Computed values

crystal	space group	case	functional	remark	result
clean Ir(111)	-	ordered monolayer of the alcohol C12H26O (R-OH → RO* + ½ H2, R = dodecyl), surface density 4.49 molecules per nm², 2 in each cell	r2SCAN+rVV10 on rev-vdW-DF2 geometries	not checked against measurements	bare-surface work function Φ<sub>0</sub> 5.64 eV
hexagonal titanium carbosilicide	No. 194	Ir diffusion via vacancies, on the Si sublattice, in a pair with one Si vacancy	DFT (r2SCAN)	this method missed its lab check	diffusion activation energy at constant vacancy concentration 0.63 eV
NH2NH adsorbed on Mo(110) precovered with 1.7 C6H6 per nm²	-	1.75 nm² cell	RPBE//rev-vdW-DF2	the same calculation in rev-vdW-DF2 missed its lab check on clean surfaces; the clean surface's cell may differ in width	adsorption energy penalty vs. the clean surface (positive = weaker binding) 0.42 eV
O on N's site with added H near the interface of Si3N4 on the polar faces of GaN	-	6.0 Å into the GaN from interface 2, the N face, (000-1), of GaN against Si3N4	TASK	one site in one model; the same calculation in HSE06 missed its lab check	E<sub>t</sub> − E<sub>v</sub> (+2/0), GaN 2.13 eV
a free-standing (001) film of 6 cation layers cut from θ (C2/m) Al2O3	-	indexed on a 11.8 × 2.9 × 5.6 Å cell, 2×1 cell, with 2 NH3 taken up on each face per 34 Å² cell	LDA on r2SCAN+rVV10 geometries	not checked against measurements	mean NH<sub>3</sub> uptake energy per molecule, relative to the adsorbate-free film (negative if downhill) -2.156 eV
superlattice of alternating rutile TiO<sub>2</sub> and SnO<sub>2</sub> layers in the (101) orientation	-	3 and 1 cation planes in turn, stress-free, space group Pc, the ideal rutile cell's axes, single domain at 0 K and fixed strain	r2SCAN+rVV10 with PBEsol's Born charges and ε∞	this method missed its lab check; the rutile cell can't hold a distortion that may lower it; a very soft mode makes the permittivity uncertain normal to the layers; functionals disagree on whether it's polar; undoped rutile TiO2 comes out much too soft	mean static relative permittivity 264; out-of-plane ε<sub>s</sub> 44.9; ε<sub>s</sub> along a 424; static permittivity in the b direction 100; static dielectric tensor component ε<sub>cc</sub> 266
Si-doped AlP (F-43m, 3.8×10²⁰ cm⁻³, 1.56% of P sites substituted)	-	ordered neutral dopants, r2SCAN lattice parameters of the pristine host, site symmetry -43m, spin-orbit coupling neglected	LAK on r2SCAN geometries	not checked against measurements; another form is close in energy, and other methods may prefer it; its carriers are neither clearly free nor bound	magnetic moment per dopant atom 0.99 μB; atom-resolved magnetic moment M(Si) 0.14 μB; magnetic moment μ<sub>NN</sub> on the neighbors of Si 0.07 μB
amorphous 1:3:6 indium-gallium-zinc oxide	-	O atom (of those within 4 Å) whose 1s level changes most at an O vacancy (charge 0)	r2SCAN with half a core hole	such values missed their lab check; a learned potential made the glass; some sites may ionize in a larger cell; some sites include a lasting rearrangement of the glass	mean shift of the O K-edge absorption onset relative to the same atom in the defect-free structure (33 sites) -0.38 eV; defect-induced shift of the O K-edge XAS onset for the same atom (lowest of 33 sites) -1.12 eV; chemical shift of the O K absorption edge onset relative to the same atom with no defect (top of the range over 33 sites) 0.15 eV; O K-edge onset shift std. dev. (1σ, 33 sites) 0.29 eV; site-averaged O K-edge onset shift ΔE<sub>onset</sub> for O bonded to 1 Ga and 2 Zn (3 sites, relative to the same atom in the defect-free cell) -0.39 eV
amorphous ternary oxide containing indium and gallium in a mole ratio of 1 to 5	-	O atom (neighbours Ga at 1.84 Å (which has 4 O), Ga at 1.90 Å (5 O), Ga at 2.00 Å (5 O)), defect-free, melt-quenched sample 2, broadened by 1 eV, energy scale aligned to the experimental peak of ZnO	r2SCAN with half a core hole	such values missed their lab check; a learned potential made the glass	oxygen K-edge photoabsorption onset (defined by σ reaching 0.25 Mb) 533.06 eV; E<sub>centroid</sub> (O K-edge XAS, 528–548 eV) 539.28 eV; location of the 1st of 3 maxima in the O K-edge absorption cross-section 535.1 eV; O K-edge NEXAFS peak energy (2nd peak out of 3) 538.0 eV; O K-edge photoabsorption peak location (no. 3 of 3) 541.0 eV
borophosphosilicate glass with three B and two P to 14 Si (modelled as Si28B6P4O75)	-	reaction B-O + CH3OH → B-OCH3 + H-O of one molecule with one B-O bond, at one 1.38 Å bond picked for a low transition state, with the attacked B bonded to 3 O, and the leaving O to 1 B and 1 Si at an angle of 127° to the bond	r2SCAN+rVV10	not checked against measurements; the glass is a bond-switching model	energy of the pre-reaction complex relative to the gas-phase molecule and the bare glass -0.68 eV
hydroxylated monoclinic HfO2(-111), with 2.3 terminal OH and 2.3 bridging OH per nm²	-	band of the bend of OH bonded to Hf (one mode per cell) at the reacting site before the step OH* + MeSO3H → O3SMe* + H2O, 1.3 nm² cell	rev-vdW-DF2	such values missed their lab check in r2SCAN+rVV10	harmonic vibrational frequency 679 cm^-1
MeOH adsorbed on bare IrO2(110)	-	coverage 0.83 per nm², intact	r2SCAN+rVV10	the thin slab distorts	surface distortion energy 0.12 eV; E(adsorbate in adsorbed geometry) − E(relaxed free adsorbate) 0.16 eV; E<sub>int</sub> between the deformed adsorbate and surface -2.52 eV; nonlocal correlation contribution to the adsorption energy (dispersion) -0.28 eV; ΔZPVE upon adsorption 0.05 eV; highest harmonic vibrational frequency of the adsorbate 3149 cm^-1